DFT results

HSE06 gives an As_N center in orthorhombic silicon carbodiimide nitride (Aea2) (substitutional site 8b, coordination number 1 with C ligands, mean bond length at the site 1.21 Å) (remark: this charge state isn't settled) a distance from the As atom to its nearest neighbour, C (charge +2) of 1.91 Å, a displacement of the As atom from the lattice site (charge +2) of 1.41 Å, a distance from the As atom to its nearest neighbour, C (charge +1) of 1.82 Å, a displacement of the As atom from the lattice site (charge +1) of 1.17 Å, a distance from the As atom to its nearest neighbour, C (charge 0) of 1.76 Å and a displacement of the As atom from the lattice site (charge 0) of 0.98 Å. PBEsol predicts that the (21-31) twin boundary in hcp Ru with Si solute (solute coverage of one atom per 0.93 nm²) (remark: only its sign in r2SCAN was checked against measurements) has a Rice-Wang change in the work of separation per solute atom (negative if embrittling) (solute at its most stable site on either fracture surface) of -0.74 eV. r²SCAN gives the CsCl-type NiAl Σ3 (112)[1-10] symmetric tilt boundary with Sn replacing Al (segregant areal density 2.49 nm^-2) a shortest Sn-Ni distance of 2.54 Å, a shortest Sn-Al distance of 2.96 Å, a Bader charge of the Sn solute of 0.14 e and an expansion normal to the boundary, relative to the clean one of 0.10 Å. RPBE//rev-vdW-DF2 predicts that the reaction AlH2(hfac)* → AlH(hfac)* + H* on Rh(111) (hfac: hexafluoroacetylacetonate) (remark: this method puts whole depositions too far uphill) has a reaction energy (each species adsorbed separately) of -0.73 eV. transition-state theory on ωB97M-V//r2SCAN+rVV10 predicts that PCl3 adsorbed on Si0.5Ge0.5(100)-(2×1) slab with one Cl adsorbed on each atom of the surface dimers (cell footprint 1.22 nm², gas pressure set to 10 Pa) (remark: not checked against measurements; one random arrangement of the alloy) has a log10 of the equilibrium fractional coverage by the intact molecule, ignoring reactions (250 °C) of -9.3. r²SCAN gives an In atom (bonded to 4 O; to 5 O without the defect; 2.05 Å from the defect) at an O vacancy (charge 0; the missing O was bonded to 3 In; nearest metals In at 1.7 Å, In at 2.1 Å, In at 2.1 Å, In at 3.1 Å and In at 3.6 Å) in amorphous mixed oxide of indium, gallium and zinc in the atomic proportions 10:1:1 (remark: such values missed their lab check, which had only other elements; a learned potential made the glass) a quadrupole coupling C_Q of ¹¹⁵In of 237 MHz and a field-gradient asymmetry η of 0.82. B2GP-PLYP-D3(BJ)//ωB97X-D3(BJ) gives the gas-phase ion-pair formation e⁻ + Hdmamp → CH3C(CH2)(CH3)OH⁺ (rearranged) + NMe2⁻ + e⁻ (parent molecule: 1-dimethylamino-2-methyl-2-propanol) (remark: not checked against measurements) a thermochemical threshold energy at 0 K of 8.66 eV. rev-vdW-DF2 on r2SCAN+rVV10 geometries predicts that the reaction Si-Si + NH3 → Si-NH2 + H-Si of one molecule with one Si-Si bond in Si44O66 model of amorphous SiOₓ with x = 1.5 (breaking one 2.42 Å bond picked to give a low-energy transition state, where the target Si bonds to 2 O and 2 Si and the outgoing Si to 2 O and 2 Si, making angles of 101°, 105° and 125° with the bond being broken) (remark: the same calculation in r2SCAN+rVV10 missed its lab check on reaction energies; the glass is a bond-switching model) has a reaction energy (from the free gas and the empty glass, negative if favourable) of -0.20 eV. r2SCAN+rVV10 gives polar orthorhombic Hf0.5Zr0.5O2 (space group 29) with a cation-site C fraction of 3.12% (at zero stress, single quasirandom Zr16Hf15CO64 supercell without domain walls, tensor axes: 1 long axis, 3 along P (P = 0 in fluorite)) (remark: not checked against measurements) an elastic constant C44 of 85 GPa, an elastic constant C55 of 87 GPa and an elastic constant C66 of 121 GPa. r2SCAN+rVV10 predicts that the reaction Mg(hfac)2* → Mg vacancy + Mg(hfac)2(g) at a top Mg atom (originally bonded to 5 Cl) on MgCl2(10-14) slab (in-plane supercell area: 1.56 nm2) (remark: not checked against measurements) has a desorption energy of the etch product of 2.31 eV. PBE0-D3(BJ) gives the gas-phase reaction PbCl → Pb + Cl (remark: spin-orbit coupling is treated only roughly) a bond dissociation enthalpy at 298 K of 310.9 kJ/mol and a reaction entropy at 298 K and 1 bar of 79 J/(mol K). r²SCAN predicts that an O atom (bonded to 1 Ga and 3 Zn; to 1 Ga and 2 Zn without the defect; 3.93 Å from the defect) at an O vacancy (charge +2; the missing O was bonded to 4 Zn; nearest metals Zn at 1.9 Å, Zn at 2.4 Å, Zn at 2.7 Å, Zn at 2.8 Å and Ga at 3.1 Å) in amorphous Ga-Zn-O with Ga:Zn = 1:5 (remark: such values missed their lab check; a learned potential made the glass; includes a lasting rearrangement of the glass; the sign means little, as η is near 1) has a quadrupole coupling C_Q of ¹⁷O of -2.90 MHz and a field-gradient asymmetry η of 0.95. LC-ωPBE-D3(BJ)/SMD//B3LYP-D4 gives the aqueous reaction H3PO4 + Si(OH)3(OSiF3) → Si(OH)3(OP(O)(OH)2) + SiF3(OH) (undissociated molecules at 1 mol/L in pure water, no explicit solvent) (remark: checked against only a few measurements) a Gibbs energy of reaction at 25 °C of 6.6 kJ/mol. r²SCAN predicts that C segregated to the Σ3 (112)[1-10] coherent twin STGB in body-centred cubic Mo (interstitial dopant, areal concentration 8.22×10¹⁸ m⁻²) has a shortest C-Mo distance of 2.06 Å, a Bader charge of the C solute of -1.50 e and an expansion normal to the boundary, relative to the clean one of 0.41 Å. r2SCAN+rVV10 gives a 4-atom Mo cluster on monolayer 1T-SnS2 (lowest heaped or upright form) a shortest Mo-Mo distance within the cluster of 2.45 Å, a shortest distance to a surface S atom of 2.25 Å, a net Bader charge on the cluster of 2.77 e, a net Hirshfeld spin moment on the cluster of 0.0 μB and an adhesion energy against the free cluster frozen in this shape (positive if bound) of 10.07 eV. HSE06 gives Si on Hf's site next to interstitial O in HfO2 (Pca21) (in its lowest form at each charge) (remark: not checked against measurements) a transition level above valence band (+1/0) of 1.21 eV, a pressure coefficient of the transition level's height above the valence band (+1/0) of -4 meV/GPa and a pressure coefficient of the transition level's depth below the conduction band (+1/0) of 13 meV/GPa.